| compound | space group | system | theory | computed bandgap [eV] | measured |
|---|---|---|---|---|---|
| Hf$_2$SSe$_5$Sn | Cm, No. 8 | +3% uniaxial deformation along [010], cell otherwise fixed | r2SCAN+rVV10 | 0.21 | - |
| B$_2$Mo$_3$ | P4/mbm, No. 127 | - | HSE06 | 0.00 | - |
| niobium tetrafluoride (NbF$_4$) | I4/mmm, No. 139 | under uniaxial strain of -1% in the [100] direction | rVV10 | 0.00 | - |
| ScTaB4 | P6/mmm | on the lattice of ScVB4 | LDA (VWN) | 0.00 | - |
| zinc-blende SrO | F-43m | - | HSE06 | 3.72 | SrO (Fm-3m): band gap 5.77 eV |
| CdSe$_2$Sn$_2$Te | P3m1, No. 156 | (0001)-plane biaxial strain: -1.5% | HSE06 | 0.00 | - |
| α-PbO2-type germania | - | - | HISS | 5.64 | GeO2 (rutile, P42/mnm): optical gap 5.35 eV (direct-allowed transition) |
| ordered Mg$_{0.25}$Cd$_{0.25}$Zn$_{0.5}$S | Cm, No. 8 | - | PBEsol | 1.87 | - |
| Cd$_2$O$_6$SbY | R3, No. 146 | cell parameters taken from Cd$_2$YBiO$_6$ | QSGW | 4.19 | - |
| SrAgSCl | P4/nmm | +2.4% uniaxial strain along [001] | AK13 | 2.47 | - |
| zinc-blende gallium(III) nitride | F$\bar{4}$3m, No. 216 | - | evGW0@r2SCAN | 3.20 | band gap 3.3 eV (zincblende, 0 K, direct) |
| Hf4PtRh | P4/mmm | - | HSE06 | 0.00 | - |
| N2O | Pnma | at 4 GPa | r2SCAN+D3(BJ) | 6.11 | - |
| Ta3ZrW2 | P4/mmm | +1% uniaxial strain along [001] | r2SCAN+SOC | 0.00 | - |
| ordered In$_{0.5}$Al$_{0.5}$P$_{0.75}$As$_{0.25}$ | R3m, No. 160 | cell parameters taken from In$_2$Ga$_2$P$_3$As | HSE06 | 1.50 | - |
| ordered In$_{0.25}$Ga$_{0.75}$Sb$_{0.25}$As$_{0.75}$ | Amm2, No. 38 | under 0.5 GPa | M06 | 1.12 | - |